First-principles data

Compound & Symmetry & Functional & Long-time d-shell moment in the paramagnet (maximum over sites) [Bohr magnetons] & Maximum instantaneous local moment of a d shell [Bohr magnetons] \\
\hline
MnCoPdNi & P42/mmc & PBEsol+DMFT & 3.752 & 3.871 \\